At the SevenNet-l3i5 (machine-learned potential) level, KMgH$_{3}$ (Pm$\bar{3}$m) (ε$_{biax}$ = +1.5% in the (001) plane, all other strains zero) shows a min. optical phonon freq. at Γ (imag. as negative) of 158.4 1/cm.

At the GGA-PBEsol level, In$_{2}$GaAlN$_{4}$ (I$\bar{4}$) (under biaxial strain of +1.5% in the (001) plane) shows a min. optical phonon freq. at Γ (imag. as negative) of 145.0 1/cm.

At the GGA-PBE level, TiO2 (Pnma) shows a min. optical phonon freq. at Γ (imag. as negative) of 19.69 1/cm, an average ε$_{∞}$ of 4.350 and a static refractive index n(0) averaged over directions of 2.086. Experimentally, TiO2 (phase not stated) has a refractive index of 2.7. Experimentally, TiO2 (rutile, P42/mnm) has an electronic permittivity of 7.37 (weighted mean over directions).

According to MACE-MPA-0+D3(BJ) (machine-learned potential), Mo$_{4}$SeS$_{7}$ (Cm) has a min. optical phonon freq. at Γ (imag. as negative) of 25.11 1/cm.

According to GGA-PBE, LiHV2O6 (R3) has a min. optical phonon freq. at Γ (imag. as negative) of -1504 1/cm.

At the PBE+D3(BJ) level, InGaSeTe (P-6m2) (+2.4% uniaxial strain along [11-20]) shows a min. optical phonon freq. at Γ (imag. as negative) of 17.30 1/cm.

At the r²SCAN level, Al$_{3}$P$_{2}$As (I$\bar{4}$m2) shows a min. optical phonon freq. at Γ (imag. as negative) of 116.4 1/cm.

According to PET-OMat-S (machine-learned potential), InGaN2 (R3m) has a min. optical phonon freq. at Γ (imag. as negative) of 107.2 1/cm.

At the GGA-PBEsol level, HfZrN (Cmmm) shows a min. optical phonon freq. at Γ (imag. as negative) of 28.79 1/cm.

According to MACE-MPA-0 (machine-learned potential), Ga2AlN3 (P63mc) has a min. optical phonon freq. at Γ (imag. as negative) of 75.84 1/cm.

At the GGA-PBEsol level, ZrOSe (F-43m) shows a min. optical phonon freq. at Γ (imag. as negative) of -115.9 1/cm.

At the rigid-ion Morse (force field) level, Cu$_{2}$O (Pn$\bar{3}$m) (+3% strain along [111], no Poisson relaxation) shows a min. optical phonon freq. at Γ (imag. as negative) of 46.39 1/cm.

At the PET-MAD-S 1.6 (machine-learned potential) level, ScAgC$_{2}$ (P4/nmm) shows a min. optical phonon freq. at Γ (imag. as negative) of -107.9 1/cm.

At the r²SCAN level, BaSrHfPbO$_{6}$ (F$\bar{4}$3m) shows a min. optical phonon freq. at Γ (imag. as negative) of -149.5 1/cm.

At the PET-MAD-S 1.6 (machine-learned potential) level, YIn$_{2}$N$_{3}$ (P$\bar{3}$m1) shows a min. optical phonon freq. at Γ (imag. as negative) of 103.4 1/cm.

At the PET-OMat-S (machine-learned potential) level, a 2D slab of SnCdSSe (isotropic in-plane strain of -1.6%) shows a min. optical phonon freq. at Γ (imag. as negative) of 63.02 1/cm.

At the MACE-MPA-0 (machine-learned potential) level, Fe$_{4}$PtNi$_{3}$ (Cmmm) shows a min. optical phonon freq. at Γ (imag. as negative) of 108.7 1/cm.

At the SevenNet-l3i5 (machine-learned potential) level, HgCdSe2 (P3m1) (at 1 GPa) shows a min. optical phonon freq. at Γ (imag. as negative) of 25.56 1/cm.

At the r²SCAN level, h-MgO (P63/mmc) shows a min. optical phonon freq. at Γ (imag. as negative) of 297.7 1/cm.

According to DFT-LDA, NiSi$_{2}$ (Fm$\bar{3}$m) (ε$_{biax}$ = +3% in the (001) plane, all other strains zero) has a min. optical phonon freq. at Γ (imag. as negative) of 274.1 1/cm.

At the PET-OMAD-S (machine-learned potential) level, Ru$_{4}$CSi$_{3}$ (R3) shows a min. optical phonon freq. at Γ (imag. as negative) of 154.6 1/cm.

At the GGA-PBE level, GaAlAsSb (R3m) shows a min. optical phonon freq. at Γ (imag. as negative) of 52.16 1/cm.

At the GFN1-xTB (tight binding) level, Bi$_{6}$TeSe$_{5}$ (P3m1) shows a min. optical phonon freq. at Γ (imag. as negative) of 11.77 1/cm.

According to GGA-PBE, C40 CrSi2 (P6222) has a min. optical phonon freq. at Γ (imag. as negative) of 201.8 1/cm.

According to MACE-MPA-0 (machine-learned potential), TaP (P6$_{3}$/mmc) has a min. optical phonon freq. at Γ (imag. as negative) of 92.61 1/cm.

According to GGA-PBE, L12 Ni$_{3}$Si (ε$_{biax}$ = +3.6% in the (111) plane, all other strains zero) has a min. optical phonon freq. at Γ (imag. as negative) of 157.3 1/cm.

According to GGA-PBE, Al$_{2}$AsSb (P3m1) ([1$\bar{1}$00] axis strained uniaxially by +4.5%) has a min. optical phonon freq. at Γ (imag. as negative) of 52.42 1/cm.

According to GGA-PBE, B1 HfC (ε$_{biax}$ = -2.4% in the (001) plane, all other strains zero) has a min. optical phonon freq. at Γ (imag. as negative) of 417.9 1/cm.

According to MACE-MPA-0 (machine-learned potential), Lu$_{2}$SbBi (R$\bar{3}$m) has a min. optical phonon freq. at Γ (imag. as negative) of 82.61 1/cm.

According to GGA-PBE, a sheet of PtS2 (+2.4% biaxial strain in its plane) has a min. optical phonon freq. at Γ (imag. as negative) of 281.3 1/cm.

At the PET-OMat-S (machine-learned potential) level, KSc$_{3}$VP$_{4}$ (P$\bar{4}$3m) shows a min. optical phonon freq. at Γ (imag. as negative) of 93.80 1/cm.

According to GGA-PBEsol, InAlPSb (Pmm2) has a min. optical phonon freq. at Γ (imag. as negative) of 62.46 1/cm.